Calculated properties

Cl1 Co2 I3 (I4_1/acd, no. 142) / r2SCAN+rVV10 / magnetic moment: 0.00 μB per atom
CaSO4·2H2O (C2/c, no. 15) / r2SCAN+D3 / magnetic moment: 0.00 μB per atom